Task: estimate the vdW-DF3-opt2 result for 2H-niobium(IV) selenide (remark: doubtful: a label or description may not fit the structure that was computed).
Answer: formation enthalpy -0.9 eV/atom